DFT results

dissociation of adsorbed NHNH into adsorbed NHN and H on Ru(101̄1)
functional: optB88-vdW//rev-vdW-DF2
remark: not checked against measurements
reaction energy (each species adsorbed separately): -0.07 eV

COOH(ads) → CO(ads) + OH(ads) on Al₃Ta(110) with Al termination
functional: r2SCAN+rVV10//rev-vdW-DF2
remark: not checked against measurements
reaction energy (each species adsorbed separately): -0.83 eV